Computed values

crystal & space group & case & functional & remark & result \\
\hline
heavily N-doped 4H-SiC (P6_3mc) with 2.08% substitution on the Si sublattice (1.0×10²¹ cm⁻³) & - & periodically repeated neutral dopants, h site coordinated by 4 C, r2SCAN lattice constants of the pristine host, site symmetry 3m, no SOC & LAK on r2SCAN geometries & not checked against measurements; another form is close in energy, and other methods may prefer it & computed mean energy of the minority-spin N p level in the gap (above the valence band edge) 2.45 eV; computed bottom of the minority-spin N p level in the gap (above the valence band edge) 2.42 eV; computed top of the minority-spin N p level in the gap (above the valence band edge) 2.49 eV; filling of the minority-spin N p level in the gap 0.0 %; share on N of the minority-spin N p level in the gap 28 % \\
a-In-Ga-O (cation ratio In:Ga = 3:1) & - & O atom (bonded to 2 In and 1 Ga at 1.81 to 2.18 Å), pristine structure from quench run 1 & r2SCAN with semicore states & such values missed their lab check; a learned potential made the glass; the sign means little, as η is near 1 & ¹⁷O C_Q 4.63 MHz \\
CHNH(a) → HCN(a) + H(a) on the Si-terminated (111) face of NiSi$_{2}$ & - & - & harmonic transition-state theory on r2SCAN+rVV10//rev-vdW-DF2 & the same calculation in rev-vdW-DF2 missed its lab check on barriers & log₁₀ of the forward rate constant k$_{f}$ (s⁻¹) at 200 °C -2.0; log₁₀ of the forward rate constant k$_{f}$ (s⁻¹) at 300 °C 0.6; log₁₀ of the forward rate constant k$_{f}$ (s⁻¹) at 400 °C 2.4; log10 of the reverse rate coefficient in s⁻¹ per surface site at 300 °C, for unit coverages of the reacting species 2.7 \\
bare W(110) & - & reaction HfCp(NMe2)3 → Hf(C5H5)(NMe2)2* + NMe2* (HfCp(NMe2)3 = (cyclopentadienyl)tris(dimethylamido)hafnium) at a full inhibitor layer of methanethiol (bound by MeSH → CH3S* + ½ H2; 8.1 per nm²), less one molecule per cell,, 1.48 nm² cell, gas at 10 Pa & transition-state theory on rev-vdW-DF2//r2SCAN+rVV10 & not checked against measurements; from a constrained structure, not a true saddle; its electronic state is in doubt; the reference layer relaxed to a lower form; with estimated vibrations & log10 of the rate constant from the adsorbed state in s⁻¹ at 250 °C -39.2 \\
clean Cu(111) surface & - & N atom (bonded to 2 C and Si, and to Cu of the surface; one of 2 alike) of intact adsorbed SiMe2(NMe2)2, surface coverage 1.14 nm⁻² & r2SCAN on r2SCAN+rVV10 geometries & - & ground-state Bader charge of N -1.46 e \\
H_O defect, a single H in place of O, in a-Ga$_{2}$O$_{3}$ & - & 0 charge state, H coordinated by three Ga (1.69, 1.93, 2.06 Å) and 2.42 Å from the closest O & DFT-r2SCAN & a learned potential made the glass & Bader charge on H -0.44 e \\
S–Sn pair (neutral atoms, isolated) & - & lowest electronic state found, relative to the separated-atom limit & scalar-relativistic PBE0 & not checked against measurements & interatomic potential energy U(r) at r = 0.25 Å 8458.3 eV; interatomic potential energy U(r) at r = 0.3 Å 5646.3 eV; interatomic potential energy U(r) at r = 0.35 Å 3885.8 eV; interatomic potential energy U(r) at r = 0.4 Å 2725.9 eV; interatomic potential energy U(r) at r = 0.45 Å 1970.4 eV; interatomic potential energy U(r) at r = 0.5 Å 1464.2 eV \\
ScF3(100) at its fivefold site & - & reaction Sc(acac)* + F* + Sn(acac)2(g) → Sc(acac)2* + SnF(acac)(g) at a top Sc atom (originally bonded to 5 F), 1.62 nm² cell & r2SCAN+rVV10 & not checked against measurements; a state may be metastable; crowded by its periodic images & ΔE$_{rxn}$ for the ligand-uptake step 0.17 eV \\
Hf1 O4 Zr1 & Pc, no. 7 & $\mathrm{C_{O}}$-$\mathrm{Sr_{Hf}}$ pair, polar orthorhombic phase, Hf and Zr in alternate (001) planes, charge +4, at a 3-fold site of O, C1 symmetry, local vibrational mode: the 3rd highest of 5, mostly of atoms other than the defect's C & PBEsol at r2SCAN's lattice & its lab check passed, but had no case like this; the structure changed as it relaxed & ω$_{harm}$ 1090 cm-1 \\
gas-phase dissociative electron attachment e⁻ + OEt → C2H5 + O⁻ & - & parent molecule: ethoxyl radical & PBE0-D3(BJ)//ωB97X-D3(BJ) & not checked against measurements; a structure keeps a stray imaginary mode & reaction threshold energy from thermochemistry at 0 K 2.62 eV \\
AlN(0001), with NH2 on three in four of the top Al atoms and NH3 on the rest, after replacing 3.0 NH2 per nm² by Cl & - & 1.00 nm² cell & HSE06//r2SCAN+rVV10 & the polar slab has an unscreened field & vacuum level shift relative to the unmodified surface, referenced to the electrostatic potential deep in the slab 0.99 eV \\
amorphous InGaZnO$_{4}$ capped with amorphous SiO$_{2}$ & - & O atom (bonded to 1 Si at 1.62 Å, 1 Zn at 2.18 Å and 1 In at 2.20 Å; 0.6 Å into the amorphous InGaZnO4 from the interface) in a stack & DFT-HSE06 & one small model of the interface & net charge on O from ground-state IAO population analysis -0.99 e \\
Nb adatom on the Al-terminated (110) surface of tetragonal Al$_{3}$Nb (Strukturbericht D0_22) & - & without reconstruction, thermodynamically most stable termination & r2SCAN + transition-state theory with r2SCAN vibrations & this method missed its lab check on pure metals' adatoms; its lowest form is Nb on Al's site plus Al adatom; may include the magnetism of the slab's underside; uses lower magnetic states in which it wasn't relaxed & log10 D$_{defect}$ (cm²/s) at 300 °C, ∥ [$\bar{1}$10] -11.0; log10(δD_s / cm³ s⁻¹) at 100 °C along [$\bar{1}$10], stoichiometric crystal -51.7; log10(δD_s / cm³ s⁻¹) at 300 °C along [$\bar{1}$10], stoichiometric crystal -36.9; log10(δD_s / cm³ s⁻¹) at 400 °C along [$\bar{1}$10], stoichiometric crystal -32.8 \\
InGaZnO$_{4}$ (amorphous, low density, 5.24 g/cm³) & - & In atom (bonded to 5 O at 2.05 to 2.22 Å), pristine structure from quench run 6 & LAK on r2SCAN geometries & such values missed their lab check, which had only other elements; a learned potential made the glass & ¹¹⁵In NQCC (C_Q) 153 MHz \\
gaseous Hf(NMe2)2(OH)⁻ & - & anion of: bis(dimethylamido)(hydroxo)hafnium & ωB97M-V//ωB97X-D3(BJ) & - & GS spin multiplicity 1 \\
tetragonal SrTiO$_{3}$ & - & $\mathrm{Zr_{Ti}}$, charge 0, atom: Sr with 12 O at 2.63 to 2.92 Å, 3.4 Å from the defect & r2SCAN ΔSCF & such values missed their lab check, which had only other elements & Sr 3d core-electron binding energy shift (ΔCEBE) relative to the pristine lattice 0.06 eV; Sr 3d initial-state CLS vs. defect-free bulk 0.07 eV; final-state contribution to the Sr 3d core-level shift relative to the perfect crystal -0.01 eV \\